First-principles data

LDA gives the (100) surface of K4Nb9O16 (Fmm2) an electron work function of 2.5 eV.

r²SCAN predicts that the (111) surface of Nb6O (P-1) has an electron work function of 3.5 eV.

r²SCAN predicts that the (01-12) surface of Mo3N2 (R-3m) has an electron work function of 4.3 eV.

r²SCAN gives the (103) surface of TiCr2 (I4/mmm) an electron work function of 4.5 eV.

r2SCAN+rVV10 gives the (101) surface of L10 PdAg (P4/mmm) an electron work function of 4.9 eV.

r²SCAN predicts that the (221) surface of HfGa2Al (P4/mmm) has an electron work function of 4.2 eV.

r2SCAN+rVV10 predicts that the (0001) surface of PbBi3Te6 (R-3m) has an electron work function of 5.5 eV.

r²SCAN gives the (0001) surface of Sc2N (R-3m) an electron work function of 4.3 eV.

r2SCAN+rVV10 gives the (0001) surface of TlNb2S4 (R-3m) an electron work function of 6.1 eV.

r²SCAN predicts that the (20-21) surface of MnRu3 (P63/mmc) has an electron work function of 4.7 eV.

r²SCAN predicts that the (001) surface of KCa2Au4 (I4/mmm) has an electron work function of 1.5 eV.

r²SCAN gives the (102) surface of Cu3Ga2Al2 (P4/mmm) an electron work function of 4.4 eV.

r²SCAN predicts that the (111) surface of Pt3Al7 (Im-3m) has an electron work function of 4.2 eV.

r2SCAN+rVV10 predicts that the (310) surface of In4PbBi3 (I4/mcm) has an electron work function of 4.2 eV.

r²SCAN predicts that the (10-11) surface of CaNi4B (P6/mmm) (ISPIN = 1) has an electron work function of 3.6 eV.

r²SCAN predicts that the (101) surface of Nb5CoGa2 (I4/mcm) has an electron work function of 4.1 eV.

r²SCAN gives the (110) surface of Lu2NiAl (Fm-3m) an electron work function of 3.6 eV.

r²SCAN gives the (111) surface of NbTcO4 (Pbcn) an electron work function of 4.9 eV.

r²SCAN gives the (100) surface of CsCa3Pt (P21/c) an electron work function of 2.0 eV.

r²SCAN gives the (001) surface of RhIrCu2 (P4/nmm) an electron work function of 4.5 eV.

r²SCAN gives the (201) surface of HoPd2Si (Pnma) an electron work function of 4.0 eV.

r²SCAN gives the (001) surface of KMg2V4Si8O24 (C2/m) an electron work function of 5.0 eV.

PBEsol gives the (021) surface of Ti2BeN (Cmcm) an electron work function of 3.9 eV.

RPBE gives the (110) surface of GaSnBi (I4mm) an electron work function of 3.9 eV.